[PBEsol] NaLiZr4O8 in F-43m: calculated bandgap energy = 0.00 eV
[PBE0@PBE] γ-lithium orthoarsenate, ε_biax = +1.5% in the (001) plane, all other strains zero: calculated bandgap energy = 6.71 eV
[HSE06] yttrium oxide bromide, 2D form: calculated bandgap energy = 6.09 eV
[PBEsol] A15 Ta3Au, -3% (110) biaxial strain: calculated bandgap energy = 0.00 eV; vs experiment: unstrained Ta3Au (A15, Pm-3n): band gap 0 eV (a metal, no gap)
[HSE06@PBE] AlGa5Se6, sheet, -0.75% biaxial strain in its plane: calculated bandgap energy = 2.88 eV
[PBEsol] Mg6O5S in P2/m, -0.75% uniaxial strain along [010]: calculated bandgap energy = 1.85 eV
[PBE] SrY in Cmmm: calculated bandgap energy = 0.00 eV
[PBEsol] Mg4SeTe3 in P-6m2, with the lattice vectors of Mn4SeTe3 (remark: doubtful): calculated bandgap energy = 0.36 eV